C [Fd-3m], W on C's site, charge +1, spin 1/2, about D2d symmetry, nucleus: C with 4 C at 1.53 to 1.55 Å, 4.38 Å from the atom with the most spin, mean of 8 alike by r2SCAN on HSE06 geometries (remark: in a test radical the isotropic part was over 25% off the all-electron value) => isotropic ¹³C hyperfine coupling a 1.39 MHz, axial ¹³C hyperfine coupling b (A∥ = a + 2b) 0.24 MHz
4H-SiC, defect pair of an interstitial O atom and Mg on the Si site, 4H polytype, charge -1, spin 1/2, on the quasi-cubic site of Si, about Cs symmetry, nucleus: C with 3 Si at 1.82 to 1.84 Å and 1 Mg at 2.07 Å, 3.17 Å from the atom with the most spin by DD-PBE0 on HSE06 geometries => isotropic ¹³C hyperfine coupling a 26.8 MHz, axial ¹³C hyperfine coupling b (A∥ = a + 2b) 6.22 MHz, net spin on the atom (in its Voronoi cell) 0.061 electrons
monoclinic HfO2 [P21/c], defect pair of Ta on the Hf site and C on the O site, charge 0, spin 1/2, on the O site with 4 Hf at a mean 2.20 Å, about C1 symmetry, nucleus: C with 1 Ta at 2.03 Å and 3 Hf at 2.25 to 2.34 Å, part of the defect and with the most spin by DD-PBE0 on HSE06 geometries (remark: this charge is never the stable one) => isotropic ¹³C hyperfine coupling a 28.0 MHz, axial ¹³C hyperfine coupling b (A∥ = a + 2b) 57.4 MHz, net spin on the atom (in its Voronoi cell) 0.688 electrons
Si2N2O [Cmc21], C on N's site next to P on Si's site, charge -1, spin 1/2, about C1 symmetry, nucleus: C with 1 P at 1.71 Å and 2 Si at 1.77 Å, part of the defect, 1.71 Å from the atom with the most spin by r2SCAN on HSE06 geometries (remark: this charge is never the stable one; in a test radical the isotropic part was over 25% off the all-electron value) => isotropic ¹³C hyperfine coupling a 6.11 MHz, axial ¹³C hyperfine coupling b (A∥ = a + 2b) 1.60 MHz